Calculated properties

crystal & space group & case & functional & remark & result \\
\hline
Ti$_{2}$TaC$_{3}$ & P$\bar{3}$m1, No. 164 & - & vdW-DF & - & N(E) within ~0.4 eV of E$_{F}$ 0.261 states/eV per atom \\
GaInAg$_{2}$Sr & Imm2, No. 44 & neutral V$_\text{Sr}$, supercell of 25 atoms & WC & - & N(E) within ~0.4 eV of E$_{F}$ 0.444 states/eV per atom \\
NiCo$_{2}$TiSi$_{2}$ & P2$_{1}$/m, No. 11 & - & DFT-PBEsol & - & N(E) within ~0.4 eV of E$_{F}$ 0.668 states/eV per atom \\
BaMgAu2Cd & C2 & - & DFT (r2SCAN) & - & N(E) within ~0.4 eV of E$_{F}$ 0.465 states/eV per atom \\
NiPdK$_{2}$H$_{6}$ & P$\bar{3}$m1, No. 164 & - & OFR2 & - & N(E) within ~0.4 eV of E$_{F}$ 0.100 states/eV per atom \\
Ni$_{5}$Pd$_{2}$Co$_{7}$ & P3m1, No. 156 & - & SOGGA & - & N(E) within ~0.4 eV of E$_{F}$ 1.249 states/eV per atom; spin polarization P close to the Fermi level -63.55 %; maximum local spin moment 1.764 Bohr magnetons \\
Cu$_{6}$Mg$_{6}$Ca & C2/m, No. 12 & - & HSE12s & - & N(E) within ~0.4 eV of E$_{F}$ 0.339 states/eV per atom \\
PtSnGe & F$\bar{4}$3m, No. 216 & neutral Ge$_\text{Sn}$, supercell of 24 atoms & MS-B86bl & - & N(E) within ~0.4 eV of E$_{F}$ 0.386 states/eV per atom \\
ZrHfCa$_{2}$Sb$_{4}$ & P2/m, No. 10 & - & v2-sregTM & - & N(E) within ~0.4 eV of E$_{F}$ 0.250 states/eV per atom \\
C54 TiSi2 & Fddd & Rh substituting for Ti, 6.25% Rh & DFT (r2SCAN) & - & N(E) within ~0.4 eV of E$_{F}$ 0.318 states/eV per atom \\
Mn$_{8}$TaZr$_{3}$ & Cm, No. 8 & Re$_\text{Mn}$ (site 3 of 4), substitution level 1/24 & hybrid DFT (HSE06) & - & N(E) within ~0.4 eV of E$_{F}$ 0.395 states/eV per atom; spin polarization P close to the Fermi level -2.31 %; net spin magnetic moment per cell 56.15 Bohr magnetons; maximum local spin moment 3.327 Bohr magnetons \\
FeCo4Ga3 & P4/mmm & - & r2SCAN+rVV10 & - & N(E) within ~0.4 eV of E$_{F}$ 0.352 states/eV per atom; maximum local spin moment 3.064 Bohr magnetons \\
MoNb$_{5}$ & C2/m, No. 12 & - & vdW-DF3-opt2 & - & N(E) within ~0.4 eV of E$_{F}$ 1.186 states/eV per atom \\
Sc$_{3}$Ca$_{2}$Se$_{6}$ & C2/m, No. 12 & - & DFT-PBEsol & - & N(E) within ~0.4 eV of E$_{F}$ 0.324 states/eV per atom; VRH shear modulus G 36.86 GPa; Young's modulus (Voigt–Reuss–Hill average) 90.57 GPa; Poisson's ratio ν$_{H}$ in the Hill approximation 0.229; polycrystalline longitudinal sound velocity 4.864 km s⁻¹; polycrystalline transverse sound velocity 2.885 km s⁻¹ \\
AlYLa$_{6}$ & P4/mmm, No. 123 & - & DFT-PBEsol & - & N(E) within ~0.4 eV of E$_{F}$ 1.285 states/eV per atom \\
InAuNiRh & F$\bar{4}$3m, No. 216 & neutral V$_\text{Au}$, supercell of 32 atoms & MGGAC & - & N(E) within ~0.4 eV of E$_{F}$ 0.692 states/eV per atom \\
BiCa$_{2}$Sb & R3m, No. 160 & neutral Bi$_\text{i}$, supercell of 32 atoms & hybrid DFT (HSE06) & - & N(E) within ~0.4 eV of E$_{F}$ 0.214 states/eV per atom \\
MoTi$_{4}$ & P$\bar{1}$, No. 2 & neutral Ti$_\text{Mo}$, supercell of 30 atoms & DFT (LDA) & - & N(E) within ~0.4 eV of E$_{F}$ 1.457 states/eV per atom \\
AuCu2GaTe4 & I-42m, no. 121 & neutral tellurium-site vacancy, 32-atom simulation cell & DFT-PBEsol & - & N(E) within ~0.4 eV of E$_{F}$ 0.480 states/eV per atom \\
Ga$_{3}$Rh$_{2}$Sr$_{2}$ & C2/m, No. 12 & Pd$_\text{Rh}$, substitution level 1/8 & DFT-PBEsol & doubtful: the cells may differ in a second way, such as a distortion that only some of them made, so their differences needn't come from the stated change & N(E) within ~0.4 eV of E$_{F}$ 0.434 states/eV per atom \\
BiZr (001) & P2$_{1}$3, No. 198 & 5.8 Å thick layer & DFT-PBEsol & - & N(E) within ~0.4 eV of E$_{F}$ 0.664 states/eV per atom \\
Cu$_{4}$RhSc & F$\bar{4}$3m, No. 216 & - & WC & - & N(E) within ~0.4 eV of E$_{F}$ 0.619 states/eV per atom \\
In$_{2}$Au$_{3}$Sb & C2/m, No. 12 & - & hybrid DFT (HSE06) & doubtful & N(E) within ~0.4 eV of E$_{F}$ 0.331 states/eV per atom \\
Zr$_{2}$Hf$_{3}$S$_{8}$Te$_{2}$ & P$\bar{3}$m1, No. 164 & neutral S$_\text{Te}$, supercell of 45 atoms & DFT (r2SCAN) & - & N(E) within ~0.4 eV of E$_{F}$ 0.191 states/eV per atom \\